Calculated properties

| Formula | Case | Functional | Remark | Log10 of the zero-point-corrected forward rate per second (at 125 °C) | Log10 of the zero-point-corrected forward rate per second (at 400 °C) | Log10 of the zero-point-corrected reverse rate per second (at 125 °C) | Log10 of the zero-point-corrected reverse rate per second (at 400 °C) |
|---|---|---|---|---|---|---|---|
| a regular Si-O bond near the interface of SiO2 on Si0.5Ge0.5(001) strained to Si | 0.6 Å into the Si0.5Ge0.5 from interface 1, total charge 0, reaction: Si-O + HF → Si-F + H-O | RPBE + transition-state theory with a kT/h prefactor | one path at one site in one model; not checked against measurements | 1.7 | 6.5 | 9.6 | 11.2 |
| near-interfacial In DB backed by one O and two P in the Al₂O₃/InP(001) heterostructure (In-terminated substrate) | 0.4 Å into the InP from interface 2, the lower cation-terminated (001) face of InP against Al2O3, total charge +1, reaction: In-H + H on an anion → bare In + H2 | r2SCAN + transition-state theory with a kT/h prefactor | one path at one site in one model; not checked against measurements | 5.5 | 8.8 | 8.8 | 10.7 |